Computed values

Crystal, Space group, System, Method, Average outward movement of the atoms coordinating the defect site [Å], Maximum displacement of a host atom from its unrelaxed position [Å]
ScRh3B, Pm-3m, "neutral Sc vacancy, 40-atom cell", DFT-PBE, 0.033, 0.033